DFT results

O vacancy in the vicinity of the a-InGaZn4O7/a-HfO2 interface (5.4 Å into the amorphous HfO2 from interface 1, total charge +2, reaction: H in the O vacancy + H on a nearby anion → the vacancy + H2) was studied in r²SCAN (remark: one path at one site in one model; not checked against measurements), where its forward barrier equals 1.14 eV, its reverse barrier equals 0.31 eV and its reaction energy (final less initial state) equals 0.83 eV.

a Ga dangling bond (backed by three N) near the interface of SiO2 on the polar faces of Al0.25Ga0.75N (0.6 Å into the Al0.25Ga0.75N from interface 1, the metal face, (0001), of Al0.25Ga0.75N against SiO2, total charge 0, reaction: Ga• + HCl → Ga-Cl + H) was studied in HSE (remark: one path at one site in one model; the released atom ends up bonded, not free; an end point may not be fully relaxed; may include a change elsewhere in the stack; more than one step, with one saddle converged; the path dips below its start; not checked against measurements), where its forward barrier equals 0.34 eV.

a regular Ga-O bond near the interface of amorphous Al2O3 on amorphous InGaZnO4 (2.3 Å into the amorphous InGaZnO4 from interface 1, total charge 0, reaction: among the atoms of Ga-O + H2, a step that breaks Ga-O, In-O, In-O, In-O, Zn-O, Zn-O, Zn-O, O-Al and H-H and forms In-O, In-O, Zn-O, Zn-H, Zn-O, O-H and O-Al) was studied in r²SCAN (remark: one path at one site in one model; a more direct path may be much lower; may include a change elsewhere in the stack; not checked against measurements), where its forward barrier equals 1.01 eV and its reverse barrier equals 0.33 eV.

regular O site near the interface between amorphous InGaZnO4 and amorphous SiO2 on top of it, model 2 (3.0 Å into the amorphous SiO2 from interface 2, total charge +1, reaction: O-H → H on another O, sought towards the channel's middle) was studied in HISS (remark: one path at one site in one model; not checked against measurements), where its forward barrier equals 0.26 eV, its reverse barrier equals 0.19 eV and its reaction energy (final less initial state) equals 0.07 eV.

O vacancy in the vicinity of the a-In3GaZn2O8/a-Al2O3 interface (5.1 Å into the amorphous Al2O3 from interface 2, total charge 0, reaction: the O vacancy + H2 → 2 H on its cations) was studied in r2SCAN+rVV10 (remark: one path at one site in one model; not checked against measurements), where its forward barrier equals 0.92 eV, its reverse barrier equals 1.57 eV and its reaction energy (final less initial state) equals -0.64 eV.

an N dangling bond (backed by two Si) near the interface of Si2N2O on Si(001) (4.6 Å into the amorphous Si2N2O from interface 1, total charge 0, reaction: N-H + H′2 → N-H′ + HH′) was studied in HSE (remark: one path at one site in one model; not checked against measurements), where its forward barrier equals 1.69 eV, its reverse barrier equals 1.69 eV and its reaction energy (final less initial state) equals 0.00 eV.

a •Si≡SiO2 dangling-bond center close to the interface between SiO2 and (110)-oriented Si0.75Ge0.25 biaxially strained to Si (1.4 Å into the amorphous SiO2 from interface 1, total charge 0, reaction: Si• + NH3 → Si-NH2 + H) was studied in RPBE (remark: one path at one site in one model; the released atom ends up bonded, not free; an end point may not be fully relaxed; more than one step, with one saddle converged; not checked against measurements), where its forward barrier equals 0.18 eV.

Within r2SCAN+rVV10, a regular Al-Sn bond near the interface of amorphous Al2O3 on SnO(001) (0.7 Å into the SnO from interface 1, total charge 0, reaction: Al-Sn + H2 → Al-H + H-Sn) (remark: one path at one site in one model; the reactants have a lower arrangement; not checked against measurements) is found to have a forward barrier of 2.70 eV and a reaction energy (final less initial state) of 2.49 eV.